Computed values

Pt7Cu (Fm-3m, cubic) was studied in r²SCAN+SOC (remark: not checked against measurements), where its ballistic conductance per unit area across the (001) plane equals 1.26 ×10¹⁵ S/m², its ballistic conductance per unit area across the (110) plane equals 1.28 ×10¹⁵ S/m², its ballistic conductance per unit area across the (111) plane equals 1.21 ×10¹⁵ S/m² and its mean ballistic G/A, averaged over all planes equals 1.27 ×10¹⁵ S/m². The reaction Hf(MeCp)2Me(OMe) → Hf(MeCp)2(OMe)* + Me* (Hf(MeCp)2Me(OMe) = methoxo(methyl)bis(methylcyclopentadienyl)hafnium) at a full inhibitor layer of butanal (bound by butanal → C4H7O* + ½ H2; 4.0 per nm²), less one molecule per cell, on clean (110) surface of tungsten (in-plane cell area 1.48 nm², pressure of the gas 10 Pa) was studied in transition-state theory on r²SCAN+rVV10 (remark: not checked against measurements; from a constrained structure, not a true saddle; the inhibitors move aside, over an unknown barrier; with estimated vibrations), where its log10 A (s⁻¹), reaction from the adsorbed state, 250 °C equals 9.7 and its log10 of the rate constant from the adsorbed state in s⁻¹ at 250 °C equals -16.7. a regular O atom near the interface of amorphous Al2O3 on amorphous In3GaZn2O8 (5.2 Å into the amorphous Al2O3 from interface 2, total charge +1, reaction: O-H → H on another O, sought towards the channel's middle) was studied in HISS (remark: one path at one site in one model; not checked against measurements), where its ΔE‡ (forward) equals 0.13 eV, its reverse energy barrier equals 0.16 eV and its energy difference between final and initial states, E_f − Ei equals -0.03 eV. Interstitial H next to interstitial N in monoclinic HfO2 (P21/c) (net spin 1 μB at charge +1 and 0 μB at charge 0, in a metastable form at charge +1) was studied in DD-r²SCAN (remark: one charge is never the lowest (negative U)), where its transition level ε(+/0) measured from the VBM equals 1.84 eV and its transition level ε(+/0) measured down from the CBM equals 4.74 eV. Within transition-state theory on rev-vdW-DF2//r²SCAN+rVV10, the reaction Mo(CO)6 → Mo(CO)5* + CO at a full inhibitor layer of CF3COOH (bound by CF3COOH + OH* → C2O2F3* + H2O; 3.6 per nm²), less one molecule per cell, on amorphous Al2O3 with 7.2×10¹⁴ OH/cm² (in-plane cell area 1.11 nm², pressure of the gas 10 Pa) (remark: not checked against measurements; one patch of a glass that a learned potential made; the slab has a lower form; with estimated vibrations) is found to have a log10 of the site-normalised net rate (s⁻¹) at 150 °C, parallel reactions not considered of -10.7, a log10 of the site-normalised net rate (s⁻¹) at 250 °C, parallel reactions not considered of -8.6 and a log10 of the site-normalised net rate (s⁻¹) at 350 °C, parallel reactions not considered of -7.2. Within transition-state theory on optB88-vdW//r²SCAN+rVV10, the reaction MoO2Br2 → MoO2Br* + Br* on clean (111) surface of platinum (in-plane cell area 1.07 nm², pressure of the gas 10 Pa) (remark: r2SCAN+rVV10 missed its lab check on sticking probabilities; its electronic state is in doubt) is found to have a decadic logarithm of the reverse reaction rate constant, k in s⁻¹, at 250 °C of 2.3. Within DD-r²SCAN, the Sn_Si-S_Si associate in diamond cubic Si (overall spin moment 1 μB when the defect charge is +1, 0 μB when it is 0) (remark: such values missed their lab check) is found to have a structural relaxation energy of the q = +1 state from the atomic positions of the q = 0 state of 0.02 eV, a Huang–Rhys factor S for relaxation in charge state +1 from the geometry of charge state 0 of 0.53, a ħω_eff, charge state q = +1, along the +1/0 configuration coordinate of 33 meV, a structural relaxation energy of the q = 0 state from the atomic positions of the q = +1 state of 0.02 eV, a Huang–Rhys factor S for relaxation in charge state 0 from the geometry of charge state +1 of 0.53 and a ħω_eff, charge state q = 0, along the +1/0 configuration coordinate of 33 meV. dissociative ionization of gaseous GeBr2I into GeBrI + Br⁺ + 2 e⁻ by electron impact was studied in B2GP-PLYP-D3(BJ)//ωB97X-D3(BJ) (remark: not checked against measurements), where its thermochemical threshold at 0 K equals 13.27 eV. Within HSE06, the H interstitial at the a-SiO2/a-InGaZnO4 interface, structural model 2 (depth of 5.0 Å in amorphous SiO2 from interface 2, 1 O neighbor(s) in charge state +1, 1 Si neighbor(s) in charge state -1) (remark: one site in one model; one charge is only metastable; this method missed its lab check) is found to have a +1/-1 trap level above the valence band edge of amorphous SiO2 of 4.55 eV and a depth of the (+1/-1) defect level below the conduction band edge of amorphous SiO2 of 2.92 eV. wurtzite-type Al0.75Sc0.25N with gallium substituted on 16.7% of the cation sites ((0001) film, biaxial strain ε = -1%, one quasi-random cation arrangement in an Al28Sc12Ga8N48 cell) was studied in r²SCAN+rVV10, where its mean BEC of Al perpendicular to c equals 2.61 e, its average Born effective charge of Al along the c axis equals 2.71 e, its mean BEC of Ga perpendicular to c equals 2.63 e, its average Born effective charge of Ga along the c axis equals 2.77 e, its mean BEC of Sc perpendicular to c equals 3.01 e and its average Born effective charge of Sc along the c axis equals 3.22 e. Fe on In's site in bixbyite In2O3 (Ia-3) (charge 0, spin 5/2, on the In site with 6 O at a mean 2.19 Å, about C2 symmetry, nucleus: O with 3 In at 2.12 to 2.19 Å and 1 Fe at 2.16 Å, 2.16 Å from the atom with the most spin, mean of 2 alike) was studied in HSE06, where its isotropic ¹⁷O HFCC equals -7.22 MHz, its A_dip(¹⁷O) (A∥ = A_iso + 2A_dip) equals -3.05 MHz, its oxygen-17 quadrupole coupling constant (QCC) equals 1.31 MHz, its quadrupolar asymmetry parameter ηQ equals 0.33, its ∫(ρ↑ − ρ↓) dV over the atom's Voronoi cell equals 0.081 electrons and its atomic s spin population ρs (PAW sphere) equals 0.005 electrons. the fourth transition state in the aqueous cleavage of the Si-O bond of Si(NH2)3-OSiH3 (a cluster model of silicon oxynitride) by HF (3 further explicit waters, etchant at 1 mol/L, associative path; at this point: Si-O breaks) was studied in B3LYP-D4/C-PCM, where its Si–O_LG distance (LG: leaving group) equals 2.907 Å and its absolute value of the imaginary frequency equals 66 1/cm. Within r²SCAN+rVV10, the etch step *AlCl2 + Cl2(g) → *AlCl2-Cl + Cl (on 1 Al and 1 N) (Cl2 splitting its Cl-Cl bond; once the site has reacted with 2 Cl2) on bare AlN(10-10) surface (surface unit cell of 0.93 nm²) (remark: other bonds change too; the product is barely a minimum; the product isn't quite the equation's) is found to have a difference in zero-point vibrational energy between the product and the separated reactants of 0.02 eV. Within PBE0-D3(BJ), the gas-phase reaction Co(dmp)3 → Co(dmp)2 + dmp (dmp: 3-dimethylaminopropyl) (remark: a ground state's spin is unsure) is found to have a Co-C bond length to the leaving ligand in the reactant of 1.926 Å, a Co-N bond length to the leaving ligand in the reactant of 2.489 Å, an overall Wiberg-Mayer bond order between the leaving ligand and the rest of the complex of 0.88, a sum of Bader atomic charges over the leaving ligand in the reactant of -0.28 e and an electronic dissociation energy to unrelaxed fragments of 288 kJ/mol. Within r²SCAN-D4//ωB97X-D3(BJ), the gas-phase dissociative ionization e⁻ + SnMe3(NCO) → SnMe2(NCO) + CH3⁺ + 2 e⁻ (remark: not checked against measurements) is found to have a thermochemical threshold at 0 K of 12.80 eV. Within DD-PBE0 on r²SCAN geometries, an extra Zn atom in amorphous Si4O5N2 (charge 0, mean over cells) (remark: not checked against measurements; a learned potential made the glass) is found to have an energy barrier to migrate 10 Å from the most stable site of 2.41 eV.